compound; case; method; remark; upper temperature limit of the ALD window (scanned from 50 to 400 °C) [°C]
Ir(CH2CHCHCH2)Cp/O₂ thermal ALD process for Ir on Ir(211); doses: 10 Pa for 2 s then 100 Pa for 10 s, with 5 s purges; a mean-field microkinetic model on rev-vdW-DF2 (worse than guessing on published processes); "this model missed its lab check; every site acts as a step edge in the model; the precursor already loosens a ligand as it lands; the model has no sink for the precursor's carbon, so any that stays limits growth; no sign that the precursor is stable; crowding rests on a rough rule; rests on which adsorbates are assumed to crowd each other; the precursor may go on decomposing, so the real window may end far lower; the film may be impure; by-products leave only because the model's crowding weakens their binding; near this end, the outcome rests on a by-product's vapour pressure, which is very unsure; near this end, etching may be this functional's error"; 375